First-principles data

Q: What does r²SCAN give for the (001) surface of IrN2 (P21/c)?
A: The surface energy γ is 1.78 J m⁻².

Task: estimate the r²SCAN result for pyrochlore ruthenate Ru2Eu2O7.
Answer: elastic shear modulus 85 GPa and Young modulus 221 GPa